DFT results

We ran HSE06 on N incorporated on the O sublattice (N_O) in baddeleyite-type HfO2 (O site with Hf coordination number 4 and average bond distance 2.20 Å, supercell moment 1 μB for charge 0, 0 μB for charge -1, metastable atomic arrangement for charge 0) (remark: one charge is never the lowest (negative U); such values missed their lab check) and found that its structural relaxation energy of the q = 0 state from the atomic positions of the q = -1 state is 1.10 eV, its dimensionless Huang–Rhys coupling constant S for the defect relaxing in charge state 0 from its charge -1 geometry is 34, its effective harmonic phonon energy of the q = 0 potential energy curve in the 0/-1 configuration coordinate diagram is 27 meV, its structural relaxation energy of the q = -1 state from the atomic positions of the q = 0 state is 1.29 eV, its dimensionless Huang–Rhys coupling constant S for the defect relaxing in charge state -1 from its charge 0 geometry is 35 and its effective harmonic phonon energy of the q = -1 potential energy curve in the 0/-1 configuration coordinate diagram is 32 meV. We ran HSE06 on the H-H pair (H_i–H_i) in 4H-SiC (total spin moment of 1 μB in the -1 charge state and 0 μB in the -2 charge state) (remark: one charge is never the lowest (negative U); the pair isn't bound at some charges; such values missed their lab check) and found that its structural relaxation energy of the q = -1 state from the atomic positions of the q = -2 state is 0.60 eV, its dimensionless Huang–Rhys coupling constant S for the defect relaxing in charge state -1 from its charge -2 geometry is 8.7, its effective harmonic phonon energy of the q = -1 potential energy curve in the -1/-2 configuration coordinate diagram is 64 meV, its structural relaxation energy of the q = -2 state from the atomic positions of the q = -1 state is 0.77 eV, its dimensionless Huang–Rhys coupling constant S for the defect relaxing in charge state -2 from its charge -1 geometry is 9.9 and its effective harmonic phonon energy of the q = -2 potential energy curve in the -1/-2 configuration coordinate diagram is 74 meV. We ran DD-r2SCAN on Pb on Si's site in β-Si3N4 in P63/m (net spin 1 μB at charge -1 and 0 μB at charge -2) (remark: one charge is never the lowest (negative U); it has rearranged away from the named sites; such values missed their lab check) and found that its structural relaxation energy of the q = -1 state from the atomic positions of the q = -2 state is 1.21 eV and its structural relaxation energy of the q = -2 state from the atomic positions of the q = -1 state is 2.89 eV. We ran HISS on a N interstitial (N_i) in α-quartz SiO2 in P3221 (total magnetic moment 1 μB for q = -2 and 0 μB for q = -3, metastable configuration at q = -3) (remark: one charge is never the lowest (negative U); an unsure charge correction; such values missed their lab check) and found that its structural relaxation energy of the q = -2 state from the atomic positions of the q = -3 state is 2.27 eV and its structural relaxation energy of the q = -3 state from the atomic positions of the q = -2 state is 2.23 eV. When the Pd-H pair (Pd_Si–H_i) in Si (total spin moment of 1 μB in the 0 charge state and 0 μB in the -1 charge state) is calculated with r²SCAN (remark: the spin is unsure; such values missed their lab check), the structural relaxation energy of the q = 0 state from the atomic positions of the q = -1 state is 0.14 eV and the structural relaxation energy of the q = -1 state from the atomic positions of the q = 0 state is 0.14 eV. When Ta incorporated on the Si sublattice (Ta_Si) in zinc blende Si0.5Ge0.5 in F-43m (ordered-alloy cell, spin magnetization 0 μB with defect charge +1 and 1 μB with defect charge 0, defect charge +1 taken in a metastable atomic arrangement) is calculated with HISS (remark: such values missed their lab check), the structural relaxation energy of the q = +1 state from the atomic positions of the q = 0 state is 0.04 eV, the dimensionless Huang–Rhys coupling constant S for the defect relaxing in charge state +1 from its charge 0 geometry is 1.7, the effective harmonic phonon energy of the q = +1 potential energy curve in the +1/0 configuration coordinate diagram is 22 meV, the structural relaxation energy of the q = 0 state from the atomic positions of the q = +1 state is 0.04 eV, the dimensionless Huang–Rhys coupling constant S for the defect relaxing in charge state 0 from its charge +1 geometry is 1.7 and the effective harmonic phonon energy of the q = 0 potential energy curve in the +1/0 configuration coordinate diagram is 22 meV. We ran HISS on Ir incorporated on the Ga sublattice (Ir_Ga) in GaN (total spin moment of 1 μB in the +1 charge state and 2 μB in the 0 charge state) (remark: such values missed their lab check) and found that its structural relaxation energy of the q = +1 state from the atomic positions of the q = 0 state is 0.67 eV, its dimensionless Huang–Rhys coupling constant S for the defect relaxing in charge state +1 from its charge 0 geometry is 14, its effective harmonic phonon energy of the q = +1 potential energy curve in the +1/0 configuration coordinate diagram is 42 meV, its structural relaxation energy of the q = 0 state from the atomic positions of the q = +1 state is 0.68 eV, its dimensionless Huang–Rhys coupling constant S for the defect relaxing in charge state 0 from its charge +1 geometry is 15 and its effective harmonic phonon energy of the q = 0 potential energy curve in the +1/0 configuration coordinate diagram is 42 meV. We ran HISS on N incorporated on the O sublattice (N_O) in beta-Ga2O3 (O site in a shell of 3 Ga, mean radius 1.87 Å, charge states +1 and 0 with net moments of 0 μB and 1 μB respectively) (remark: a lower electronic state was found; from an extrapolated curve; such values missed their lab check) and found that its structural relaxation energy of the q = 0 state from the atomic positions of the q = +1 state is 4.78 eV. We ran HSE06 on P incorporated on the Al sublattice (P_Al) in α-Al2O3 in R-3c (total spin moment of 0 μB in the 0 charge state and 1 μB in the -1 charge state) (remark: from an extrapolated curve; such values missed their lab check) and found that its structural relaxation energy of the q = -1 state from the atomic positions of the q = 0 state is 3.65 eV and its dimensionless Huang–Rhys coupling constant S for the defect relaxing in charge state -1 from its charge 0 geometry is 74. We ran HISS on Pt incorporated on the Ga sublattice (Pt_Ga) in monoclinic InGaZnO4 in P2/m (ordered cations, spin moment of 1 μB in the +2 charge state and 0 μB in the +1 charge state) (remark: such values missed their lab check) and found that its structural relaxation energy of the q = +2 state from the atomic positions of the q = +1 state is 1.01 eV, its dimensionless Huang–Rhys coupling constant S for the defect relaxing in charge state +2 from its charge +1 geometry is 31, its effective harmonic phonon energy of the q = +2 potential energy curve in the +2/+1 configuration coordinate diagram is 28 meV, its structural relaxation energy of the q = +1 state from the atomic positions of the q = +2 state is 1.13 eV, its dimensionless Huang–Rhys coupling constant S for the defect relaxing in charge state +1 from its charge +2 geometry is 34 and its effective harmonic phonon energy of the q = +1 potential energy curve in the +2/+1 configuration coordinate diagram is 29 meV. When Os on a lattice site (Os_C) in diamond (C) (total spin moment of 0 μB in the 0 charge state and 1 μB in the -1 charge state) is calculated with DD-r2SCAN (remark: such values missed their lab check), the structural relaxation energy of the q = 0 state from the atomic positions of the q = -1 state is 0.34 eV, the dimensionless Huang–Rhys coupling constant S for the defect relaxing in charge state 0 from its charge -1 geometry is 12, the effective harmonic phonon energy of the q = 0 potential energy curve in the 0/-1 configuration coordinate diagram is 29 meV, the structural relaxation energy of the q = -1 state from the atomic positions of the q = 0 state is 0.24 eV, the dimensionless Huang–Rhys coupling constant S for the defect relaxing in charge state -1 from its charge 0 geometry is 10 and the effective harmonic phonon energy of the q = -1 potential energy curve in the 0/-1 configuration coordinate diagram is 24 meV. We ran HISS on the O-Zn pair (O_P–Zn_Ga) in GaP (total spin moment of 1 μB in the -1 charge state and 0 μB in the -2 charge state) (remark: one charge is never the lowest (negative U); the pair isn't bound at some charges; such values missed their lab check) and found that its structural relaxation energy of the q = -1 state from the atomic positions of the q = -2 state is 1.45 eV and its structural relaxation energy of the q = -2 state from the atomic positions of the q = -1 state is 0.50 eV. When Ir on a lattice site (Ir_Ge) in Ge (total spin moment of 0 μB in the +1 charge state and 1 μB in the 0 charge state) is calculated with DD-r2SCAN (remark: such values missed their lab check), the structural relaxation energy of the q = +1 state from the atomic positions of the q = 0 state is 0.08 eV, the dimensionless Huang–Rhys coupling constant S for the defect relaxing in charge state +1 from its charge 0 geometry is 7.0, the effective harmonic phonon energy of the q = +1 potential energy curve in the +1/0 configuration coordinate diagram is 12 meV, the structural relaxation energy of the q = 0 state from the atomic positions of the q = +1 state is 0.02 eV, the dimensionless Huang–Rhys coupling constant S for the defect relaxing in charge state 0 from its charge +1 geometry is 2.1 and the effective harmonic phonon energy of the q = 0 potential energy curve in the +1/0 configuration coordinate diagram is 11 meV. We ran HISS on Hg on Zr's site in monoclinic ZrO2 in P21/c (net spin 0 μB at charge 0 and 1 μB at charge -1, in a metastable form at charge 0) (remark: a lower electronic state was found; one charge is never the lowest (negative U); such values missed their lab check) and found that its structural relaxation energy of the q = 0 state from the atomic positions of the q = -1 state is 1.86 eV, its dimensionless Huang–Rhys coupling constant S for the defect relaxing in charge state 0 from its charge -1 geometry is 52, its effective harmonic phonon energy of the q = 0 potential energy curve in the 0/-1 configuration coordinate diagram is 32 meV, its structural relaxation energy of the q = -1 state from the atomic positions of the q = 0 state is 1.43 eV, its dimensionless Huang–Rhys coupling constant S for the defect relaxing in charge state -1 from its charge 0 geometry is 57 and its effective harmonic phonon energy of the q = -1 potential energy curve in the 0/-1 configuration coordinate diagram is 22 meV. We ran DD-r2SCAN on S on O's site in bixbyite In2O3 in Ia-3 (net spin 0 μB at charge +2 and 1 μB at charge +1) (remark: a lower electronic state was found; one charge is never the lowest (negative U); such values missed their lab check) and found that its structural relaxation energy of the q = +2 state from the atomic positions of the q = +1 state is 2.51 eV, its dimensionless Huang–Rhys coupling constant S for the defect relaxing in charge state +2 from its charge +1 geometry is 53, its effective harmonic phonon energy of the q = +2 potential energy curve in the +2/+1 configuration coordinate diagram is 46 meV and its effective harmonic phonon energy of the q = +1 potential energy curve in the +2/+1 configuration coordinate diagram is 25 meV. When Y on Al's site next to a vacancy of Al in wurtzite AlN in P63mc (net spin 3 μB at charge 0 and 2 μB at charge -1) is calculated with r²SCAN (remark: the spin is unsure; such values missed their lab check), the structural relaxation energy of the q = 0 state from the atomic positions of the q = -1 state is 0.43 eV, the dimensionless Huang–Rhys coupling constant S for the defect relaxing in charge state 0 from its charge -1 geometry is 11, the effective harmonic phonon energy of the q = 0 potential energy curve in the 0/-1 configuration coordinate diagram is 26 meV, the structural relaxation energy of the q = -1 state from the atomic positions of the q = 0 state is 0.51 eV, the dimensionless Huang–Rhys coupling constant S for the defect relaxing in charge state -1 from its charge 0 geometry is 12 and the effective harmonic phonon energy of the q = -1 potential energy curve in the 0/-1 configuration coordinate diagram is 31 meV.